DFT results

ωB97X-D3(BJ) run on gaseous W(vtms)(CO)4⁺, doublet, rearranged, cation of: tetracarbonyl(vinyltrimethylsilane)tungsten finished: shortest W–C interatomic distance = 2.032 Å
ωB97X-D3(BJ) run on gaseous W(CO)4(PMe3), name: tetracarbonyl(trimethylphosphine)tungsten finished: shortest center-to-ligand W-C distance = 1.929 Å, center-to-ligand d_max(W–C) = 2.047 Å, R_W–P = 2.471 Å, smallest carbon–tungsten–carbon angle = 89 deg, ∠(C–W–C)_max = 177 deg, smallest angle between W–C and W–P bonds at the same W atom = 89 deg